Calculated properties

crystal; case; functional; remark; result
reaction Rh(CH2CHCHCH2)(Cp)* + O* → Rh(CH2CHCCH2)(Cp)* + OH* on Rh(111); -; harmonic transition-state theory on optB88-vdW//rev-vdW-DF2; "the same calculation in rev-vdW-DF2 missed its lab check on barriers; an adsorbate's ring lies on the surface, and has nearly left its metal"; "log10 of the forward rate constant in s⁻¹ at 200 °C, per site at unit coverages -2.7; log10 of the forward rate constant in s⁻¹ at 300 °C, per site at unit coverages -0.1; log10 of the forward rate constant in s⁻¹ at 400 °C, per site at unit coverages 1.8"
reaction Ir(EtCp)(cod)* + O* → Ir(cyclo[CCH2CH2CHCHCH2CH2CH])(EtCp)* + OH* on Ir(211); cod: 1,5-cyclooctadiene; harmonic transition-state theory on r²SCAN+rVV10//rev-vdW-DF2; "the same calculation in rev-vdW-DF2 missed its lab check on barriers; an adsorbate's ring lies on the surface, and has nearly left its metal; the barrier may be far too high, as the path may not begin at the reactant's lowest pose"; "log10 of the forward rate constant in s⁻¹ at 200 °C, per site at unit coverages 3.7; log10 of the forward rate constant in s⁻¹ at 300 °C, per site at unit coverages 5.3; log10 of the forward rate constant in s⁻¹ at 400 °C, per site at unit coverages 6.4; log10(k_rev/s⁻¹) at 300 °C, per site at unit coverages -8.4"